Computed values

KBa (space group Pm-3m, No. 221) was studied in PET-MAD-S 1.6 (machine-learned potential), where its ΔH_mix from the Im-3m end members K and Ba equals 131.7 meV/atom.